{"compound": "Y3RhCu3", "space_group": "C2/m", "method": "r²SCAN", "spectral reflectance R(λ) at 450 nm [%]": 50, "spectral reflectance R(λ) at 550 nm [%]": 55, "spectral reflectance R(λ) at 633 nm [%]": 57, "spectral reflectance R(λ) at 650 nm [%]": 57}
{"compound": "BaPd5P3", "space_group": "Cmcm", "method": "r²SCAN", "shortest Pd–P bond length [Å]": 2.30, "shortest Ba–P bond length [Å]": 3.38}